First-principles data

cubic strontium hafnate (Pm-3m, cubic) by LDA (remark: doubtful: it includes the strain energy of another functional's geometry) => energy difference ΔE with respect to the I4/mcm phase 44.26 meV atom⁻¹